First-principles data

When ordered Si<sub>0.5</sub>Sn<sub>0.5</sub> in P6<sub>3</sub>mc is calculated with PET-OMat-S (machine-learned potential), the elastic stiffness constant C<sub>44</sub> is 30.52 GPa, the Poisson's ratio (Hill) is 0.225, the empirically estimated Vickers hardness is 5.275 GPa, the speed of sound (longitudinal, polycrystalline) is 4.754 km/s, the aggregate shear-wave velocity V<sub>S</sub> is 2.832 km/s and the Debye temperature from elastic wave velocities is 307.4 K.

When Sn<sub>7</sub>Ge<sub>6</sub>Si in R3m is calculated with PET-MAD-S 1.6 (machine-learned potential), the elastic stiffness constant C<sub>44</sub> is 23.08 GPa, the Poisson's ratio (Hill) is 0.284, the empirically estimated Vickers hardness is 3.837 GPa, the speed of sound (longitudinal, polycrystalline) is 3.978 km/s, the aggregate shear-wave velocity V<sub>S</sub> is 2.184 km/s and the Debye temperature from elastic wave velocities is 236.4 K.

When CsCl-type ThBi is calculated with optB86b-vdW, the elastic stiffness constant C<sub>44</sub> is 35.82 GPa, the Poisson's ratio (Hill) is 0.330, the speed of sound (longitudinal, polycrystalline) is 3.138 km/s, the aggregate shear-wave velocity V<sub>S</sub> is 1.580 km/s and the Debye temperature from elastic wave velocities is 169.8 K.

When ZnGeTe2 in P4/mmm is calculated with PET-OMAD-S (machine-learned potential), the elastic stiffness constant C<sub>44</sub> is 24.23 GPa, the Poisson's ratio (Hill) is 0.272, the speed of sound (longitudinal, polycrystalline) is 3.833 km/s, the aggregate shear-wave velocity V<sub>S</sub> is 2.144 km/s and the Debye temperature from elastic wave velocities is 246.4 K.

When Ti<sub>6</sub>RuCu in I4/mmm is calculated with PET-MAD-S 1.6 (machine-learned potential), the elastic stiffness constant C<sub>44</sub> is 83.85 GPa, the Poisson's ratio (Hill) is 0.303, the speed of sound (longitudinal, polycrystalline) is 5.548 km/s, the aggregate shear-wave velocity V<sub>S</sub> is 2.947 km/s and the Debye temperature from elastic wave velocities is 390.9 K.

When FeCoPd<sub>2</sub> in P3m1 is calculated with EAM (force field), the elastic stiffness constant C<sub>44</sub> is 46.42 GPa, the Poisson's ratio (Hill) is 0.361, the speed of sound (longitudinal, polycrystalline) is 4.896 km/s, the aggregate shear-wave velocity V<sub>S</sub> is 2.280 km/s and the Debye temperature from elastic wave velocities is 323.2 K.

When Zr5Ru4In in P4/mmm is calculated with r²SCAN, the elastic stiffness constant C<sub>44</sub> is 67.81 GPa, the Poisson's ratio (Hill) is 0.307, the speed of sound (longitudinal, polycrystalline) is 5.284 km/s, the aggregate shear-wave velocity V<sub>S</sub> is 2.788 km/s and the Debye temperature from elastic wave velocities is 352.2 K.

We ran SevenNet-l3i5 (machine-learned potential) on Co7RuNi2 in P3m1 and found that its elastic stiffness constant C<sub>44</sub> is 71.24 GPa, its Poisson's ratio (Hill) is 0.328, its speed of sound (longitudinal, polycrystalline) is 5.739 km/s, its aggregate shear-wave velocity V<sub>S</sub> is 2.907 km/s and its Debye temperature from elastic wave velocities is 432.2 K.